{"formula": "Ca3YGa4", "sg": "P4/mmm, #123", "xc": "r²SCAN", "C_abs/V of a small sphere in water (400–700 nm) [μm²/μm³]": 18, "C_abs/V of a small sphere in water (700–1350 nm) [μm²/μm³]": 6.6}